Simulation summary

Crystal, Space group, Case, Method, "Nearest-neighbour Fe–Se distance, charge state -2 [Å]", "off-center distance of the Fe dopant, charge state -2 [Å]"
cristobalite-like germanium(IV) selenide, I-42d, Fe atom occupying a Ge lattice site (Fe_Ge), DD-RSH-CAM, 2.48, 0.01